{"compound": "ferroelectric Pca2_1 ZrO₂(001) film sandwiched between Ti-terminated TiN(111) electrodes under short-circuit conditions", "system": "8 cation planes thick, rock-salt TiN strained to fit the film, abrupt single-domain model, polarization counted from cubic fluorite, with 1/2 O removed and 1/2 N added for each outermost cation at its top interface, polarized away from the top interface", "method": "PBEsol on r²SCAN+rVV10 geometries", "remark": "not checked against measurements; a band edge is near the Fermi level in r2SCAN+rVV10, so carriers may spill into the film; electrons in the film probably pin an interface's barrier; a band edge is near the Fermi level in r2SCAN+rVV10, so carriers may spill into the film in the reference capacitor; electrons in the film probably pin an interface's barrier in the reference capacitor", "shift of the top interface's electron barrier from the stoichiometric interface's [eV]": 0.12}